First-principles data

- wurtzite gallium nitride, Ir-on-Ga substitution (Ir$_{\mathrm{Ga}}$), charge -1, spin 3/2, about C3v symmetry, nucleus: Ga with 4 N at 1.91 to 1.95 Å, 3.25 Å from the atom with the most spin, mean of 3 alike: HSE06 hybrid DFT (remark: the isotropic part lacks core polarization) isotropic ⁶⁹Ga hyperfine coupling a 4.36 MHz, axial ⁶⁹Ga hyperfine coupling b (A∥ = a + 2b) -0.66 MHz